Task: estimate the PBEsol result for TiN: the TiN(001) surface with 1 N, 1 Si and 1 Ti added, structure 3a3108.
Answer: energy from the start -3.14 eV

Q: What does r2SCAN+D4 give for YGeBr2Cl3 (P21/m)?
A: The energy of formation is -1.73 eV/atom.

Q: What does r2SCAN+rVV10 give for tetragonal BiOI (P4/nmm)?
A: The calculated band gap is 1.90 eV.
Experiment gives it a band gap of 1.89 eV (matlockite (PbFCl type), single crystal, indirect).

Task: estimate the r2SCAN+rVV10 result for a Ca3SbN(110) slab (Pm-3m) (terminated at a different atomic plane) (remark: may be polar).
Answer: surface energy 1.82 J/m2

Q: What does learned potential, on a structure that it relaxed and DFT didn't give for a GdP(100) slab (Fm-3m)?
A: The adsorption energy of H by a learned potential, which relaxed the structure is 0.35 eV, the adsorption energy of CH3 by a learned potential, which relaxed the structure is 1.15 eV and the adsorption energy of H less that of CH3 by a learned potential, which relaxed the structure is -0.80 eV.

Task: estimate the the study of doping limits (r2SCAN, against HSE06's band edges) result for LaBN2 (R-3c).
Answer: p-type doping limit above the valence-band top 0.76 eV, n-type doping limit below the conduction-band bottom -0.12 eV and higher doping limit 0.76 eV

Task: estimate the PBE result for BaIr2 (Fd-3m).
Answer: volume 20.6 Å³/atom

Task: estimate the PBE result for IrBe2B2 (I4/mmm).
Answer: calculated band gap 0.00 eV

Task: estimate the HSE06 result for Na4GeO4 (P-1).
Answer: calculated least direct gap 4.75 eV

Q: What does r2SCAN give for TbErH4 (P4/mmm)?
A: The density is 7.99 g/cm³ and the states at Fermi level is 0.206 per eV per atom.

Q: What does HSE06 give for YInF6 (Amm2)?
A: The calculated least direct gap is 6.44 eV.

Task: estimate the HSE06 result for Na3TaO4 (C2/c).
Answer: calculated least direct gap 6.43 eV

Q: What does r2SCAN+rVV10 give for CdI2-type MgI2 (P-3m1)?
A: The density is 4.49 g/cm³, the energy above competing phases is -654 meV/atom and the cohesive energy is 2.80 eV/atom.
Experimentally, it has a density of 4.43 g/cm³ (298 K) and a cohesive energy of 174.3 kcal/mol (298 K).

Q: What does HSE06 give for Rb2HgF4 (I4/mmm)?
A: The calculated least direct gap is 5.17 eV.

Task: estimate the PBE result for ScZr3 (Pm-3m).
Answer: net moment 0.00 μB/atom

Task: estimate the r2SCAN+rVV10 result for a PoO2(210) slab (Fm-3m) (remark: perhaps lowered by a distortion).
Answer: surface energy 0.82 J/m2

Task: estimate the DD-r2SCANH result for reedmergnerite (NaSi3BO8).
Answer: calculated band gap 9.78 eV

Q: What does r2SCAN give for a Ba2Ir3Ag(0001) slab (R-3m)?
A: The surface energy is 0.68 J/m2.

Task: estimate the HSE06 result for HfZrBr4Cl4 (P2/c).
Answer: calculated band gap 3.80 eV

Task: estimate the r2SCAN result for SmPtGe (Pnma).
Answer: volume 20.2 Å³/atom

Task: estimate the r2SCAN result for ThTcRuP2 (I-4m2).
Answer: energy of formation -1.06 eV/atom

Task: estimate the HSE06 result for GaAlSb2 (P-4m2).
Answer: calculated least direct gap 1.27 eV

Task: estimate the r2SCAN result for SrMgS2 (R-3m).
Answer: volume 22.3 Å³/atom

Q: What does r2SCAN give for TlTaF6 (R-3)?
A: The hole self-trapping energy is 1.37 eV and the depth of the self-trapped hole's level is 3.26 eV.